Computed values

r2SCAN run on ordered ScIn0.5Al0.5 (space group P4/mmm, tetragonal) finished: magnitude of CQ(In) = 229 MHz, highest zero-field quadrupole resonance frequency of the In nuclei = 38.2 MHz, principal component of the electric field gradient at the aluminum site = -2.62 ×10²¹ V/m², quadrupole asymmetry parameter for aluminum = 0.00, magnitude of CQ(Al) = 9.27 MHz, highest zero-field quadrupole resonance frequency of the Al nuclei = 2.78 MHz
r2SCAN run on In2Sn (space group I4/mmm, tetragonal) finished: Fermi-level density of states = 0.47 per eV per atom
r2SCAN run on La2Ru3Ge (space group R-3m, rhombohedral) finished: mean Bader basin volume V_Bader of La = 19.6 Å^3, mean Bader basin volume V_Bader of Ru = 19.2 Å^3, mean Bader basin volume V_Bader of Ge = 16.4 Å^3
r²SCAN+rVV10 run on C12H14Cl2N2Sn (space group P21/c) finished: electron m* (∥ b) = 3.9 mₑ, conduction-band effective mass along c = 4.2 mₑ, effective mass of electrons normal to the (100) plane = 33 mₑ
r²SCAN + SOC run on Rb2AuTaS4 (space group Fddd, orthorhombic) finished: valence-band spin splitting Δv = 0.00 meV, spin-splitting coefficient αVB = 0.00 eV Å, conduction-band spin splitting = 0.00 meV, spin-splitting parameter α of the conduction band = 0.00 eV Å
r²SCAN+rVV10 run on Mg2CdCl6 (space group C2/m, monoclinic) finished: hole effective mass at 19 degrees from the crystallographic a direction = 1.5 mₑ, hole effective mass at 19° from the normal to the ab plane = 2.9 mₑ, hole effective mass along the b axis = 4.6 mₑ
r2SCAN run on YAu6In (space group C2/m) finished: closest Au–In contact distance = 2.86 Å, distance between nearest gold atoms = 2.91 Å, closest Y–Au contact distance = 2.97 Å
r2SCAN run on Pd2Sn (space group P63/mmc, hexagonal) finished: electronic density of states N(EF) with SO coupling = 0.42 per eV per atom
r2SCAN run on SrNi4Ga6 (space group P-6m2, hexagonal) finished: 11 component of the elastic stiffness tensor in Voigt notation = 180 GPa, 12 component of the elastic stiffness tensor in Voigt notation = 77.9 GPa, 13 component of the elastic stiffness tensor in Voigt notation = 75.5 GPa, 33 component of the elastic stiffness tensor in Voigt notation = 196 GPa, 44 component of the elastic stiffness tensor in Voigt notation = 55.8 GPa
r2SCAN run on Y3RhPd2In2Sn (space group Amm2, orthorhombic) finished: average net Bader charge per Y atom = 1.68 e, average net Bader charge per Rh atom = -1.25 e, average net Bader charge per Pd atom = -1.53 e, average net Bader charge per In atom = -0.22 e, average net Bader charge per Sn atom = -0.31 e
r2SCAN run on WPt9Cu2 (space group P4/mmm, tetragonal) finished: unscreened Drude plasma energy = 4.20 eV, lowest of the three principal unscreened plasma energies = 3.39 eV, localised surface plasmon Q factor (−ε1/ε2) for 633 nm light = 0.52, solar absorptance of an opaque sample = 30 %, daylight transmission at 10 nm thickness = 13 %, width of the hyperbolic frequency range = 0.00 eV
r²SCAN+rVV10 run on C4H4O4N2 (space group P21/c, monoclinic) finished: formation enthalpy = -0.09 eV per atom
r2SCAN run on WNiPt2 (space group I4/mmm) (remark: metallic, and in good metals electrons carry most of the heat) finished: κel at 300 K from the Wiedemann–Franz relation = 33 W/(m·K), B/G = 2.42, longitudinal elastic wave velocity (vl) = 4.99 km/s, shear sound velocity = 2.58 km/s, mean acoustic wave velocity = 2.89 km/s, ΘD = 356 K, amorphous limit of the lattice thermal conductivity = 0.97 W/(m·K)
r2SCAN run on Sc2Co3Rh (space group P63/mmc, hexagonal) finished: distance between nearest cobalt atoms = 2.35 Å, closest Co–Rh contact distance = 2.58 Å, closest Sc–Rh contact distance = 2.85 Å
r²SCAN+rVV10 run on C12H9ClN2S (space group P-1, triclinic) finished: effective mass mn* for electrons 10° away from [111] = 1.9 mₑ, me* at 16° from b = 5.2 mₑ, effective mass mn* for electrons 24° away from [10−1] = 27 mₑ
r2SCAN run on Mg2RhPd (space group P4/mmm) finished: volume-specific absorption cross-section σ_abs/V of a small sphere in H₂O (400–700 nm) = 21 μm²/μm³, volume-specific absorption cross-section σ_abs/V of a small sphere in H₂O (700–1350 nm) = 5.3 μm²/μm³